First-principles data

Crystal & Space group & Case & Method & Remark & Result \\
\hline
WMoRh2 & P4/mmm & - & r²SCAN & - & volume 14.6 A^3/atom \\
W3Fe & Cmmm & - & HSE06 & without LO-TO splitting & highest Γ-point phonon frequency 263 cm^-1 \\
tetragonal AlCoMn & P4/nmm, No. 129 & - & HSE12 & doubtful: it relaxed to a cell whose proportions differ from the given one's by over 8% & DOS within ~0.2 eV of E$_{F}$ 0.278 states/eV per atom; spin polarization near the Fermi level -28.51 %; maximum local spin moment 4.339 μ_B \\
monoclinic silica (SiO$_{2}$) & C2, No. 5 & +1.5% uniaxial deformation along [100], cell otherwise fixed & r²SCAN & - & strain energy E$_{s}$ 1.151 meV per atom; uniaxial normal stress (compression negative) 1.470 GPa \\